Calculated properties

HSE12s gives Na2BaSiSe4 (I-42m) a calculated electronic band gap of 3.2 eV.
DFT (r2SCAN) gives the (10-10) surface of hexagonal WNiP2 (P63/mmc) (5.7 Å thick film) a calculated electronic band gap of 0.0 eV.
DFT (r2SCAN) gives the (010) surface of monoclinic GaIn3PSb3 (Cm) (6.6 Å thick film) a calculated electronic band gap of 0.5 eV.
rVV10 gives rhombohedral SnAs (R3m) a calculated electronic band gap of 0.0 eV.
HISS gives a (110) film of Ti2NbRu3 (about 9 Å thick ({110} on the underlying cubic axes)) a calculated electronic band gap of 0.0 eV.
HSEsol predicts that the (010) surface of orthorhombic ZnCdO2 (Pna21) (3.4 Å thick film) has a calculated electronic band gap of 3.2 eV.
hybrid DFT (HSE06) gives the (110) surface of monoclinic Al2Au8Y (C2/m) (8.1 Å thick film) a calculated electronic band gap of 0.0 eV.
HSEsol gives a (110) thin film of GaCoSc2 (roughly 9 angstroms thick) (remark: not the ground state) a calculated electronic band gap of 0.0 eV.
hybrid DFT (HSE06) gives the (100) surface of FeRh2Sn (I4/mmm) (6.1 Å film) a calculated electronic band gap of 0.0 eV.
DFT (r2SCAN) predicts that the (010) surface of monoclinic Si2GeN4 (P21/m) (5.9 Å thick film) has a calculated electronic band gap of 2.0 eV.
rev-vdW-DF2 predicts that monoclinic IrP2 (P21/c) has a calculated electronic band gap of 0.7 eV. When IrP2 (P21/c) is measured, the optical gap is 1.1 eV (298 K).
hybrid DFT (HSE06) predicts that the (110) surface of tetragonal RuWTa4 (P4/mmm) (4.5 Å thick film) has a calculated electronic band gap of 0.0 eV.
hybrid DFT (HSE06) gives the (10-10) surface of TaIrRh (P63/mmc) (7.6 Å film) a calculated electronic band gap of 0.0 eV.
DD-RSH-CAM gives MgLa2SiO6 (I4/m) a calculated electronic band gap of 5.9 eV.
optPBE-vdW predicts that the (110) surface of orthorhombic FeTi3N (Cmcm) (5.7 Å thick film) has a calculated electronic band gap of 0.0 eV.
r2SCAN+D3(BJ) predicts that a two-dimensional (2D) nanosheet of rhombohedral VZrHfS6 (R3) (layer count 2) has a calculated electronic band gap of 0.0 eV.
hybrid DFT (HSE06) predicts that monoclinic AgCaGe2 (P21/m) has a calculated electronic band gap of 0.0 eV.
hybrid DFT (HSE06) predicts that the (0001) surface of CsNa2Bi (P-3m1) (11.4 Å film) has a calculated electronic band gap of 0.3 eV.
hybrid DFT (HSE06) predicts that the (010) surface of monoclinic Ca3Sr2Ba4 (C2/m) (4.7 Å thick film) has a calculated electronic band gap of 0.0 eV.
HSE06+D3 predicts that monoclinic Bi5AsSb2Se4Te8 (Pm) has a calculated electronic band gap of 0.8 eV.
DFT (LDA) gives the (10-11) surface of Cu2SnP2 (P-3m1) (11.8 Å film) a calculated electronic band gap of 0.0 eV.
HISS+SOC gives the (11-20) surface of RbK2Bi (P-6m2) (9.3 Å film) (remark: doubtful: the gap is so narrow that the bands may be crossed or inverted) a calculated electronic band gap of 0.1 eV.
HISS gives the (11-20) surface of CsNaPH (P3m1) (5.1 Å film) a calculated electronic band gap of 1.2 eV.
DFT-PBEsol predicts that tetragonal Ni2Ti2ZrHf3 (I4mm) has a calculated electronic band gap of 0.0 eV.